LDA predicts that a (110) slab of RuIr in #123 (9.6-Å-thick slab) has a work function φ of 5.6 eV. r2SCAN predicts that a (110) thin film of scandium monosulfide (thickness ≈ 11 Å, Lu substituted for the outermost Sc) has a work function φ of 2.9 eV. In the lab, Te (P3121) shows a work function of 4.7 eV (contact potential). PBEsol gives a (0001) slab of t-tellurium (8.0-Å-thick slab) a work function φ of 4.7 eV. PBE gives a sulfur atom occupying a chlorine lattice site in a sheet of yttrium monochloride (25% S substitution) (remark: doubtful) a work function φ of 4.0 eV. Experimentally, the (111) surface of Cu (Fm-3m) has a work function of 4.9 eV (single crystal, (111) face, photoemission). PBE+D3 gives the (111) surface of Cu in Fm-3m (4.2 Å film) a work function φ of 4.8 eV. r2SCAN+rVV10 gives a (001) slab of C49 hafnium digermanide (9.4-Å-thick slab) a work function φ of 4.4 eV. r2SCAN+D3(BJ)-ATM gives the (100) surface of Nb2MoN3 in Cmcm (4.4 Å film) a work function φ of 4.0 eV. PBEsol gives a (10-10) slab of BiPd in #194 (3.7-Å-thick slab) a work function φ of 4.7 eV. RPBE gives a (100) slab of TiTaGeSi3 in #5 (4.3-Å-thick slab) a work function φ of 4.2 eV. LDA predicts that the (110) surface of HfTiN2 in P4/mmm (8.8 Å film) has a work function φ of 2.5 eV. As measured, In (tetragonal, I4/mmm) has a work function of 4.12 eV. PBE predicts that a (101) slab of indium in #139 (8.3-Å-thick slab) has a work function φ of 3.9 eV. r2SCAN predicts that a (001) thin film of Ru2Al3 (thickness ≈ 7 Å, Ge substituted for the outermost Al) has a work function φ of 4.6 eV. PBE gives Bi substituting for Se in a sheet of WSSe (14.3% Bi) (remark: doubtful) a work function φ of 4.7 eV. LDA gives a (11-20) slab of Ni2AuAlSb2 in #160 (6.2-Å-thick slab) a work function φ of 4.7 eV. PBEsol predicts that a (101) slab of vanadium diantimonide in #140 (10.5-Å-thick slab) has a work function φ of 4.2 eV. PBE+D3 gives a nanosheet of Sr2CuO2I2 in #139 (1-layer) a work function φ of 5.9 eV.